Simulation summary

At the HSE06 level, C on Si's site next to Zn on Si's site in diamond cubic Si in Fd-3m (charge 0, spin 1, about C3v symmetry, nucleus: Si with 4 Si at 2.36 to 2.37 Å, 3.85 Å from the atom with the most spin, mean of 3 alike) (remark: the isotropic part lacks core polarization) shows a ²⁹Si principal hyperfine coupling constant (smallest in magnitude) of -2.65 MHz, an intermediate-magnitude principal value of the ²⁹Si hyperfine tensor of -2.73 MHz and a ²⁹Si HF tensor principal value A_ii (largest in magnitude) of -7.64 MHz.